Calculated properties

amorphous SiO₂ surface with an OH density of 4.1 nm⁻², reaction O-H* + Ti(NMe2)4 → O-Ti(NMe2)3* + HNMe2 (Ti(NMe2)4 = tetrakis(dimethylamido)titanium) at a full inhibitor layer of bis(dimethylamino)dimethylsilane (bound by SiMe2(NMe2)2 + H* → SiC4H12N* + C2H7N; 2.1 per nm²), surface cell area 1.45 nm² / r²SCAN+rVV10 (remark: not checked against measurements; an unconfirmed saddle; one patch of a glass that a learned potential made; the slab has a lower form) / ETS relative to the separated reactants -0.23 eV / ETS − EIS, with the adsorbed state as initial state (IS) 0.48 eV / shift of the transition-state energy by the inhibitor, inhibited less uninhibited surface, each at its best site 1.13 eV
hafnon (hafnium silicate), N_O–v_O, charge 0, spin 1/2, about Cs symmetry, nucleus: Hf with 7 O at 2.04 to 2.23 Å, 3.71 Å from the atom with the most spin / HSE (remark: this charge is never the stable one; the isotropic part lacks core polarization) / A_iso(¹⁷⁷Hf) 45.7 MHz / ¹⁷⁷Hf anisotropic hyperfine parameter b (A∥ = a + 2b) 5.93 MHz
Zr-substituted perovskite BaTiO₃ (2 Zr on Ti sites per 8 formula units), a single stress-free quasirandom cell with Cm symmetry, pseudocubic lattice constants a ≤ b ≤ c / GGA-PBEsol (remark: not checked against measurements) / cell length a 4.021 angstrom / b 4.021 angstrom / c 4.107 angstrom / volume per formula unit 66.39 Å^3 / average bond angle at anions shared by neighboring octahedra 172.6 ° / greatest deviation of any interaxial angle from 90° 0.2 °
bare Ge(100), with buckled dimers (p(2×2)), Si atom (in Cl3Si; bonded to 3 Cl, and to Ge of the surface) of reacted SiCl4 (split into Cl3Si (on Ge) and Cl (on Ge)), coverage 0.78 per nm² / PBEsol ΔSCF on r²SCAN+rVV10 geometries (remark: its lab check passed, but had no case like this; other products may be lower) / Si 2p3/2 binding energy (referenced to the vacuum level of the adsorbate-free surface, calibrated to one measured line) 106.89 eV
freestanding (011)-oriented Hf₀.₅Zr₀.₅O₂ thin film 8 cation layers thick, cut from the ferroelectric orthorhombic Pca2_1 phase, [001] polar axis, Hf and Zr on alternating atomic planes, NH₃ adsorbed on both surfaces at 1 per 37 Å² each / LDA on r²SCAN+rVV10 geometries (remark: not checked against measurements; it may have no barrier to the lower form; sensitive to the arrangement of H; only metastable) / ΔE_vac (P+ surface minus P− surface) -1.92 eV
amorphous In-Ga-Zn oxide (In:Ga:Zn = 3:1:2), In atom (bonded to 5 O; 3.00 Å from the defect) at interstitial H (charge -1; as a hydroxyl; nearest metals Zn at 2.3 Å, In at 2.4 Å, In at 2.7 Å, In at 2.8 Å and In at 3.0 Å) / HSE06 on r²SCAN geometries (remark: such values missed their lab check, which had only other elements; a learned potential made the glass; metals trap two of the electrons, and in HSE06 such forms are almost never as stable as charge +1; includes a lasting rearrangement of the glass; the sign means little, as η is near 1) / ¹¹⁵In quadrupolar coupling constant C_Q 234 MHz
fluorinated monoclinic ZrO2(-111), with 18.0 F per nm², ligand transfer F* + AlCl3 → Cl* + AlFCl2, which hands Cl to a top Zr atom (originally bonded to 5 F and 3 O), 1.33 nm² cell / transition-state theory on RPBE//r²SCAN+rVV10 (remark: r2SCAN+rVV10 missed its lab check on barriers; a higher saddle may lie on the way; the products lie above the transition state; the starting site has a lower form; the surface is metastable, as it has a lower form) / log10 of the gas-surface reaction rate per open site in s⁻¹ at 1 Torr and 250 °C, gas phase as the initial state -11.8 / log10 of the gas-surface reaction rate per open site in s⁻¹ at 1 Torr and 350 °C, gas phase as the initial state -9.9
O_i defect in amorphous In-Ga-Zn oxide, cation ratio In:Ga:Zn = 3:2:1, at a site where it rests at charge 0 as a peroxide ion, with O bonded to In at 2.13 Å, and O bonded to In at 2.26 Å, In at 2.36 Å, In at 2.37 Å / r²SCAN (remark: a learned potential made the glass; not checked against measurements, and a related check on crystals missed; the RPA puts such levels lower in energy; one site in one model) / E_CBM - E(0/2-) 0.46 eV